{"formula": "reactant complex of the gas-phase ligand exchange Ir(Me-amd)(CO)2 + Zn(C2H5)2 → Ir(C2H5)(CO)2 + Zn(Me-amd)(C2H5)", "case": "singlet; Me-amd: N,N'-dimethylacetamidinate", "xc": "ωB97X-D3(BJ)", "Ir-N distance (bond that the reaction breaks) [Å]": 2.08, "Ir-N Mayer bond order (bond that the reaction breaks)": 0.95, "Zn-C distance (bond that the reaction breaks) [Å]": 1.98, "Zn-C Mayer bond order (bond that the reaction breaks)": 0.98, "Ir-C distance (bond that the reaction forms) [Å]": 3.72, "Ir-C Mayer bond order (bond that the reaction forms)": 0.00}
{"formula": "the transition state of the gas-phase silylation Ir(Me-amd)(CO)2 + Si2H6 → Ir(SiH3)(CO)2 + SiH3N(C(CH3)(NCH3))(CH3)", "case": "singlet path, step 1 of 2; Me-amd: N,N'-dimethylacetamidinate", "xc": "ωB97X-D3(BJ)", "Ir-N distance (bond that the reaction breaks) [Å]": 2.09, "Ir-N Mayer bond order (bond that the reaction breaks)": 0.96, "Si-Si distance (bond that the reaction breaks) [Å]": 2.41, "Si-Si Mayer bond order (bond that the reaction breaks)": 0.90, "Ir-Si distance (bond that the reaction forms) [Å]": 2.62, "Ir-Si Mayer bond order (bond that the reaction forms)": 0.30}